band alignment (HSE06, as a correction to r2SCAN+rVV10) gives the (001) surface of LiAlMo2O8 in P-1 (against: CdTe) (remark: about 1.6 eV more on a face of like energy) a HSE06 hole injection barrier from CdTe of 2.79 eV. r²SCAN gives a (1 0 2) slab of Mg₄InGa₇Sn₄N₁₆ in #82 (remark: may be polar) a surface energy γ of 2.35 J m⁻². r²SCAN gives NbO(AsO₄) in #129 a net spin moment of 0.00 μB per atom. G0W0 with spin-orbit coupling gives MgZnSi2P4 in I-4 a theoretical bandgap of 2.22 eV.